DFT results

Formula, Symmetry, System, Functional, Remark, Result, measured
InSe (indium monoselenide), C2/m, -, r²SCANh, -, computed energy gap 2.02 eV, "InSe (rhombohedral, R3m): band gap = 1.32 eV (indirect)"
Mg3HgZnS5, R3m, -, mBEEF, -, directional harmonic mean hole mass ⟨1/m_h*⟩⁻¹ 0.563 m0, -
Sc3TiN2, P63/mmc, external pressure of 6 GPa, r2SCAN meta-GGA, -, atomic volume 14.2 Å³/atom, -
C5H5ClIAs, P21/m, external pressure of 3 GPa, HSE06+D3(BJ), -, atomic volume 13.1 Å³/atom, -
Ni3Cu2Ga, Cmmm, -, DFT (PBEsol), -, formation energy per atom -0.19 eV/atom, -
SrOsF6, R-3m, -, DFT (PBEsol), -, formation energy per atom -2.47 eV/atom, -
Hf2MoSe3Te3, P3m1, -, HSE06 hybrid DFT, -, average DOS within approximately ±0.2 eV of the Fermi level 0.163 states/eV per atom, -
MgIrSn2, Cmcm, -, MS-PBEl, -, average DOS within approximately ±0.2 eV of the Fermi level 0.279 states/eV per atom, -
Cu2PbSeS2, Cc, -, HSE06 hybrid DFT, -, atomic volume 22.2 Å³/atom, -
WMn4, I4/m, -, MACE-MPA-0 (machine-learned potential), doubtful: it relaxed to a cell whose proportions differ from the given one's by over 8%, polycrystalline shear modulus in the Voigt-Reuss-Hill approximation 59.82 GPa; E_VRH 156.7 GPa; single-crystal elastic constant C11 232.7 GPa; single-crystal elastic constant C12 82.25 GPa; single-crystal elastic constant C13 115.7 GPa; single-crystal elastic constant C33 153.7 GPa, -
TlHBr2, I4/mcm, -, HSE06 hybrid DFT, -, electron band mass 0.32 m0, -
HfZr3STe7, P3m1, external pressure of 1.5 GPa, rev-vdW-DF2, -, average DOS within approximately ±0.4 eV of the Fermi level 0.348 states/eV per atom, -